| crystal | symmetry | system | theory | remark | ΔEf [eV] |
|---|---|---|---|---|---|
| CaSb₃ | C2/m | neutral V_Ca, supercell of 32 atoms, under antimony-rich conditions | MACE-MPA-0 (machine-learned potential) | - | 0.92 |
| Li₂BF₅ | I4₁/amd | neutral V_F (4-fold site), 32 atoms per supercell, pure elements as reference | DFT-HSE06 | doubtful: it includes the strain energy of another functional's geometry | 7.19 |
| ZrPdGe | P21/m | neutral Zr vacancy (next to 5 Ge, 6 Pd and 4 Zr), 36-atom cell, from the pure elements | r2SCAN+SOC | doubtful: it includes the strain energy of another functional's geometry | 3.31 |
| Ba₂Mg₂Sb₂O | P6₃/mmc | neutral V_O, 42 atoms per supercell, pure elements as reference | WC | doubtful: it includes the strain energy of another functional's geometry | 5.54 |
| InGaP₂ | R3̄m | neutral V_In, 32 atoms per supercell, pure elements as reference | BEEF-vdW | - | 1.95 |
| TiVMoCo | F4̄3m | neutral v_Ti, 32 atoms per supercell, pure elements as reference | DFT-r2SCAN | - | 3.55 |
| Ti6PtGe2 | P-62m | neutral Ti vacancy (13-fold site), 27-atom cell, from the pure elements | DFT-HSE06 | doubtful: it includes the strain energy of another functional's geometry | 3.31 |
| CoNi3Cu4 | Cmm2 | neutral Ni-on-Cu antisite (site 3 of 3), 32-atom cell, from the pure elements | DFT-PBEsol | - | -0.10 |
| Zr₂MoSi₆ | C222 | neutral Mo_Si (next to 1 Mo, 5 Si and 4 Zr), 36 atoms per supercell, pure elements as reference | DFT-PBEsol | - | 2.55 |
| CoCuAl₆ | Pmmm | neutral V_Co, 32 atoms per supercell, pure elements as reference | AM05 | doubtful: it includes the strain energy of another functional's geometry | 1.65 |
| In₄GaAlN₆ | P3 | neutral V_N (next to 1 Ga and 3 In), 36 atoms per supercell, pure elements as reference | r2SCAN+D3(BJ) | doubtful: it includes the strain energy of another functional's geometry | 2.12 |
| Pb₄Sn₂S₃Se₃ | Pmm2 | neutral V_S (site 1 of 3), 24 atoms per supercell, pure elements as reference | DFT (LDA) | - | 2.54 |
| Ti₂TaMo₆ | C2/m | neutral V_Ti, 27 atoms per supercell, pure elements as reference | r2SCAN+rVV10 | - | 3.37 |
| In5N2As2Sb | Cm | neutral In vacancy (site 1 of 5), 30-atom cell, from the pure elements | DFT-r2SCAN | doubtful: it includes the strain energy of another functional's geometry | 2.77 |
| NaBiZr₂O₆ | C2/m | neutral Naᵢ, 30 atoms per supercell, pure elements as reference | vdW-DF-C09 | doubtful: it includes the strain energy of another functional's geometry | -0.26 |
| RuRhPtAl₃ | Amm2 | neutral V_Al (next to 6 Al, 2 Pt, 2 Rh and 4 Ru), 24 atoms per supercell, pure elements as reference | DFT-PBEsol | - | 3.24 |
| La₂PtSi₂ | C2/m | neutral V_Pt, 30 atoms per supercell, pure elements as reference | DFT-r2SCAN | - | 2.97 |
| InGa3S4 | R3m | neutral In vacancy, 32-atom cell, from the pure elements | PET-OMat-S+D3(BJ) (machine-learned potential) | - | 3.22 |
| Sc2Te3 | P-1 | neutral Te vacancy (site 1 of 6), 40-atom cell, Sc-rich | DFT-PBEsol | doubtful | 1.07 |
| CsHSe | R3m | neutral V_Se, 36 atoms per supercell, pure elements as reference | SevenNet-0 (machine-learned potential) | - | 2.01 |
| Hg₂Zn₃S₃Se₂ | R3m | neutral V_Zn (site 1 of 3), 40 atoms per supercell, pure elements as reference | r2SCAN+D3(BJ) | doubtful | 2.67 |
| BaIrZnIn | R3m | neutral Baᵢ, 32 atoms per supercell, pure elements as reference | r2SCAN+rVV10 | - | 1.11 |
| PuNTe | P4/nmm | neutral Pu vacancy, 24-atom cell, from the pure elements | DFT (LDA) | doubtful: it includes the strain energy of another functional's geometry | 7.26 |
| CaRu₆P₄ | P6̄m2 | neutral V_P (9-fold site), 33 atoms per supercell, pure elements as reference | DFT-HSE06 | doubtful: it includes the strain energy of another functional's geometry | 6.46 |